First-principles data

According to r2SCAN meta-GGA, GeSi3 (P-4m2) (+0.75% biaxial strain in the (001) plane) has an energy relative to the unstrained cell of 1.187 meV/atom and a mean in-plane stress, positive in tension of 1.299 GPa.
At the HSE06 hybrid DFT level, WRu2VC4 (Pmm2) (remark: doubtful: it includes the strain energy of another functional's geometry) shows an energy of formation of 0.03 eV per atom.
According to r2SCAN meta-GGA, InBN2 (I-42d) (remark: doubtful: two programs disagree under PBEsol) has a hole mass (harmonic mean over directions) of 0.485 m_e.
At the HSE06 hybrid DFT level, Sc2RhNi (P4/mmm) shows a lowest optical phonon at the zone centre (negative if imaginary) of 130.9 cm⁻¹.